CdSn₃O₄ in I4mm, No. 107, at 6 GPa by r2SCAN+D3(BJ) → volume 15.0 Å³/atom
Cu₃NbSe₄ in I4̄2m, No. 121 by PBEsol → volume 21.3 Å³/atom
CsNa₂TaSe₄ in I4̄2m, No. 121 by AK13 → mean electron mass 1.62 m_e
TaAsS in P4/nmm, No. 129 by PBEsol → energy of formation -0.31 eV/atom